At the HSE06 level, LaNi2AsN (Cmcm) (geometry optimized at the r²SCAN level, axis convention a < c < b) shows a mean Fermi velocity v_F of 4.63 ×10⁵ m/s. At the r2SCAN level, a Zn atom (bonded to 4 O at 1.93 to 2.04 Å) in amorphous Ga-Zn oxide (Ga:Zn = 1:5) (defect-free, quenched sample 1) (remark: such values missed their lab check; a learned potential made the glass) shows a ⁶⁷Zn quadrupolar coupling constant C_Q of 20.6 MHz and a quadrupolar asymmetry parameter η_Q of 0.51. According to r²SCAN-D4/SMD//B3LYP-D4, the Si-O bond-breaking step for hydridosilsesquioxane (cluster model SiH2(OH)-OSiH3) reacting with the HF/H3O⁺ pair in water (associative route in 1 M pre-associated etchant with 3 extra explicit solvent waters) (remark: this method missed its lab check; the change with temperature is unreliable) has a log10(k_Eyring/s⁻¹) per bond at 80 °C with 1 mol/L pre-associated etchant of 2.9. At the harmonic transition-state theory on r²SCAN+rVV10//rev-vdW-DF2 level, SiCl3F(ads) → SiCl2F(ads) + Cl(ads) on Si-terminated IrSi(011) (axes b < a < c) (remark: the same calculation in rev-vdW-DF2 missed its lab check on barriers) shows a decadic logarithm of the forward rate coefficient in s⁻¹ at 200 °C of 4.8, a decadic logarithm of the forward rate coefficient in s⁻¹ at 300 °C of 6.1, a decadic logarithm of the forward rate coefficient in s⁻¹ at 400 °C of 7.0, a log10 of the site-normalized backward rate constant in s⁻¹ at unit coverages, 300 °C of -10.1 and a reactive sticking coefficient at 300 °C (log10) of -5.9. According to r²SCAN on r²SCAN+rVV10 geometries, a Cl atom (bonded to Si of the surface; one of 2 alike) of reacted Cl2 (split into 2 × Cl (on Si)) on (111) face of silicon whose topmost atoms each carry a single hydrogen atom (adsorbed at an areal density of 0.87/nm²) (remark: other products may be lower) has a ground-state q_Bader(Cl) of -0.74 e, a Cl Bader charge (core-hole state, incl. hole charge) of -0.03 e, a Bader electrons gained by the adsorbate upon core-hole creation (overestimates the charge transfer) of 0.25 and a difference between the highest and lowest initial-state Cl 2p3/2 shifts of like atoms of 0.27 eV. According to PBEsol, a (01-19)-oriented elemental ruthenium surface (P63/mmc) (off-cut from (0001), not reconstructed) (remark: not checked against measurements) has a specific surface energy of 3.31 J m⁻². According to HSE06, O vacancy in amorphous In–Ga–Zn–O with a cation ratio In:Ga:Zn of 1:1:2 (averaged over 5 sites, each O site surrounded by 2 In + 2 Zn, Fermi level at the conduction band minimum, referenced to ½O2) (remark: a learned potential made the glass; not checked against measurements) has a formation energy of the defect in the +2 charge state of 3.60 eV. At the B2GP-PLYP-D3(BJ)//ωB97X-D3(BJ) level, the gas-phase dissociative ionization e⁻ + Ge(hmds) → Ge + hmds⁺ (rearranged) + 2 e⁻ (hmds: bis(trimethylsilyl)amido) (remark: not checked against measurements; an atom's spin-orbit lowering may be too small) shows a thermochemical threshold E_th(0 K) of 9.47 eV. At the LAK on r²SCAN geometries level, an O atom (bonded to 1 In, 1 Ga and 1 Zn; 3.84 Å from the defect) at interstitial H (charge -1; as a hydroxyl; nearest metals In at 2.5 Å, In at 2.7 Å, Ga at 2.9 Å, In at 3.0 Å and Ga at 3.0 Å) in amorphous InGaZnO4 of low density (5.53 g/cm³) (remark: such values missed their lab check; a learned potential made the glass; it may ionize in a larger cell; metals trap two of the electrons, and in HSE06 such forms are almost never as stable as charge +1) shows a ¹⁷O C_Q of 4.63 MHz. According to HSE06, interstitial carbon near the 4H-SiC(11-20)/SiO2 interface (2.2 Å into the amorphous SiO2 from interface 1, bonded to 1 O + 1 Si at charge +2, bonded to 1 O + 2 Si at charge -2, Fermi level at the VBM of 4H-SiC, against graphite) (remark: one site in one model; includes a wider rearrangement of the stack; not converged with the cell's size; not checked against measurements) has a formation energy, charge state -2 of 11.87 eV. According to ωB97X-D3(BJ), gaseous Mo(MeCp) (name: (methylcyclopentadienyl)molybdenum) has a minimum Mo–C distance between central atom and ligand of 2.318 Å and a maximum centre-to-ligand Mo–C distance of 2.567 Å. According to r²SCAN on r²SCAN+rVV10 geometries, a C atom (in C6H14O3V; bonded to 3 H and C; one of 4 alike) of the adsorbed product of the step O-H* + VO(OiPr)3 → O-VO(OiPr)2* + iPrOH on α-cristobalite SiO2(101) with 4.9 single silanols per nm² (coverage 0.61 per nm²) (remark: the product may have lower forms) has a ground-state q_Bader(C) of 0.03 e, a C Bader charge (core-hole state, incl. hole charge) of -1.10 e, a Bader electrons gained by the adsorbate upon core-hole creation (overestimates the charge transfer) of 0.09 and a difference between the highest and lowest initial-state C 1s shifts of like atoms of 0.18 eV.